DFT results

Formula; Space group; Method; Result
Y2Al2GeSi; C2/m, no. 12; DFT-PBE; "distance from silicon to the closest atom in its first coordination shell 2.666 Å; longest Si bond length in the first coordination shell 3.027 Å"
barium vanadium trisulfide (BaVS3); P63/mmc, no. 194; optB88-vdW; "electronic density of states near the Fermi level (within about 0.2 eV) 0.709 states/eV per atom; spin polarization P close to the Fermi level 81.30 %; largest local spin magnetic moment μ_spin 0.753 μB"
KTlCr2F6; Fm-3m, no. 225; DFT-PBEsol; V/N 14.2 Å³ per atom
V3InO6; R3, no. 146; DFT-PBEsol; "electronic density of states near the Fermi level (within about 0.2 eV) 0.657 states/eV per atom; spin polarization P close to the Fermi level 99.98 %; largest local spin magnetic moment μ_spin 1.889 μB"
ZrSiCSn; R3m, no. 160; vdW-DF-C09; "electronic density of states near the Fermi level (within about 0.2 eV) 0.534 states/eV per atom; mean Fermi velocity ⟨v_F⟩ 3.793 10⁵ m/s"
Ga4PSb3; Pmm2, no. 25; PET-MAD-S 1.6 (machine-learned potential); formation energy -0.26 eV/atom
Ga3PAs2; Pmm2, no. 25; DFT-PBEsol; formation energy -0.34 eV/atom
CuAu-ordered Ga2PAs; -; GFN1-xTB (tight binding); "C44 41.55 GPa; Poisson's ratio (Voigt–Reuss–Hill average) 0.273; Vickers hardness predicted by an empirical model 5.065 GPa; longitudinal sound speed in the polycrystalline material 4.946 km/s; transverse sound velocity v_t of the polycrystalline aggregate 2.763 km/s; θ_D^el 321.2 K"